At the Boltzmann equation in r2SCAN, with Cu's mass set to 16 level, Cu3TaTe4 [Fmm2] (temperature: 300, mass of: Cu, mass: 16.0) shows a mean lattice thermal conductivity at 300 K by the Boltzmann equation in r2SCAN, with one element's mass changed of 3.67 W/(m K), a lattice thermal conductivity in its best direction at 300 K by the Boltzmann equation in r2SCAN, with one element's mass changed of 4.41 W/(m K), a lattice thermal conductivity in its worst direction at 300 K by the Boltzmann equation in r2SCAN, with one element's mass changed of 2.44 W/(m K), a ratio of the best direction's lattice thermal conductivity to the worst's at 300 K by the Boltzmann equation in r2SCAN, with one element's mass changed of 1.80, a mean lattice thermal conductivity with one isotope of each element at 300 K by the Boltzmann equation in r2SCAN, with one element's mass changed of 3.73 W/(m K) and a mean width of the phonons, as a share of their frequency, at 300 K by the Boltzmann equation in r2SCAN, with one element's mass changed of 2.12 %.

According to Boltzmann equation in r2SCAN, with Pb's mass set to 40, PbRh₂O₄ [P2₁/m] (temperature: 300, mass of: Pb, mass: 40.0) has a mean lattice thermal conductivity at 300 K by the Boltzmann equation in r2SCAN, with one element's mass changed of 14.32 W/(m K), a lattice thermal conductivity in its best direction at 300 K by the Boltzmann equation in r2SCAN, with one element's mass changed of 20.03 W/(m K), a lattice thermal conductivity in its worst direction at 300 K by the Boltzmann equation in r2SCAN, with one element's mass changed of 4.09 W/(m K), a ratio of the best direction's lattice thermal conductivity to the worst's at 300 K by the Boltzmann equation in r2SCAN, with one element's mass changed of 4.89, a mean lattice thermal conductivity with one isotope of each element at 300 K by the Boltzmann equation in r2SCAN, with one element's mass changed of 14.34 W/(m K) and a mean width of the phonons, as a share of their frequency, at 300 K by the Boltzmann equation in r2SCAN, with one element's mass changed of 0.93 %.

At the Boltzmann equation in r2SCAN, with Sn's mass set to 28 level, Ag₂ZnSnTe₄ [I-4] (temperature: 300, mass of: Sn, mass: 28.0) shows a mean lattice thermal conductivity at 300 K by the Boltzmann equation in r2SCAN, with one element's mass changed of 1.57 W/(m K), a lattice thermal conductivity in its best direction at 300 K by the Boltzmann equation in r2SCAN, with one element's mass changed of 1.64 W/(m K), a lattice thermal conductivity in its worst direction at 300 K by the Boltzmann equation in r2SCAN, with one element's mass changed of 1.53 W/(m K), a ratio of the best direction's lattice thermal conductivity to the worst's at 300 K by the Boltzmann equation in r2SCAN, with one element's mass changed of 1.07, a mean lattice thermal conductivity with one isotope of each element at 300 K by the Boltzmann equation in r2SCAN, with one element's mass changed of 1.58 W/(m K) and a mean width of the phonons, as a share of their frequency, at 300 K by the Boltzmann equation in r2SCAN, with one element's mass changed of 3.53 %.

According to Boltzmann equation in r2SCAN, with Sn's mass set to 28, ZrSnO₄ [Cmmm] (temperature: 300, mass of: Sn, mass: 28.0) has a mean lattice thermal conductivity at 300 K by the Boltzmann equation in r2SCAN, with one element's mass changed of 31.48 W/(m K), a lattice thermal conductivity in its best direction at 300 K by the Boltzmann equation in r2SCAN, with one element's mass changed of 45.76 W/(m K), a lattice thermal conductivity in its worst direction at 300 K by the Boltzmann equation in r2SCAN, with one element's mass changed of 22.81 W/(m K), a ratio of the best direction's lattice thermal conductivity to the worst's at 300 K by the Boltzmann equation in r2SCAN, with one element's mass changed of 2.01, a mean lattice thermal conductivity with one isotope of each element at 300 K by the Boltzmann equation in r2SCAN, with one element's mass changed of 32.31 W/(m K) and a mean width of the phonons, as a share of their frequency, at 300 K by the Boltzmann equation in r2SCAN, with one element's mass changed of 1.08 %.

According to Boltzmann equation in r2SCAN, with Au's mass set to 107.9, CuAuSiTe₃ [Cc] (temperature: 300, mass of: Au, mass: 107.9) has a mean lattice thermal conductivity at 300 K by the Boltzmann equation in r2SCAN, with one element's mass changed of 0.84 W/(m K), a lattice thermal conductivity in its best direction at 300 K by the Boltzmann equation in r2SCAN, with one element's mass changed of 0.88 W/(m K), a lattice thermal conductivity in its worst direction at 300 K by the Boltzmann equation in r2SCAN, with one element's mass changed of 0.81 W/(m K), a ratio of the best direction's lattice thermal conductivity to the worst's at 300 K by the Boltzmann equation in r2SCAN, with one element's mass changed of 1.08, a mean lattice thermal conductivity with one isotope of each element at 300 K by the Boltzmann equation in r2SCAN, with one element's mass changed of 0.85 W/(m K) and a mean width of the phonons, as a share of their frequency, at 300 K by the Boltzmann equation in r2SCAN, with one element's mass changed of 6.00 %.

At the Boltzmann equation in r2SCAN+rVV10, with K's mass set to 85.5 level, KAg₃Sn₄Si₆As₁₂ [R3m] (temperature: 300, mass of: K, mass: 85.5) shows a mean lattice thermal conductivity at 300 K by the Boltzmann equation in r2SCAN, with one element's mass changed of 0.91 W/(m K), a lattice thermal conductivity in its best direction at 300 K by the Boltzmann equation in r2SCAN, with one element's mass changed of 0.91 W/(m K), a lattice thermal conductivity in its worst direction at 300 K by the Boltzmann equation in r2SCAN, with one element's mass changed of 0.90 W/(m K), a ratio of the best direction's lattice thermal conductivity to the worst's at 300 K by the Boltzmann equation in r2SCAN, with one element's mass changed of 1.01, a mean lattice thermal conductivity with one isotope of each element at 300 K by the Boltzmann equation in r2SCAN, with one element's mass changed of 0.92 W/(m K) and a mean width of the phonons, as a share of their frequency, at 300 K by the Boltzmann equation in r2SCAN, with one element's mass changed of 1.48 %.

At the Boltzmann equation in r2SCAN+rVV10, with Se's mass set to 31 level, CdIn₄P₄Se [R3m] (temperature: 300, mass of: Se, mass: 31.0) shows a mean lattice thermal conductivity at 300 K by the Boltzmann equation in r2SCAN, with one element's mass changed of 17.37 W/(m K), a lattice thermal conductivity in its best direction at 300 K by the Boltzmann equation in r2SCAN, with one element's mass changed of 19.79 W/(m K), a lattice thermal conductivity in its worst direction at 300 K by the Boltzmann equation in r2SCAN, with one element's mass changed of 12.53 W/(m K), a ratio of the best direction's lattice thermal conductivity to the worst's at 300 K by the Boltzmann equation in r2SCAN, with one element's mass changed of 1.58, a mean lattice thermal conductivity with one isotope of each element at 300 K by the Boltzmann equation in r2SCAN, with one element's mass changed of 17.73 W/(m K) and a mean width of the phonons, as a share of their frequency, at 300 K by the Boltzmann equation in r2SCAN, with one element's mass changed of 0.46 %.

At the Boltzmann equation in r2SCAN+D4, with Mo's mass set to 183.8 level, MoO₂ [P6₃/mmc] (temperature: 300, mass of: Mo, mass: 183.8) shows a mean lattice thermal conductivity at 300 K by the Boltzmann equation in r2SCAN, with one element's mass changed of 118.09 W/(m K), a lattice thermal conductivity in its best direction at 300 K by the Boltzmann equation in r2SCAN, with one element's mass changed of 175.95 W/(m K), a lattice thermal conductivity in its worst direction at 300 K by the Boltzmann equation in r2SCAN, with one element's mass changed of 2.37 W/(m K), a ratio of the best direction's lattice thermal conductivity to the worst's at 300 K by the Boltzmann equation in r2SCAN, with one element's mass changed of 74.29, a mean lattice thermal conductivity with one isotope of each element at 300 K by the Boltzmann equation in r2SCAN, with one element's mass changed of 161.56 W/(m K) and a mean width of the phonons, as a share of their frequency, at 300 K by the Boltzmann equation in r2SCAN, with one element's mass changed of 0.29 %.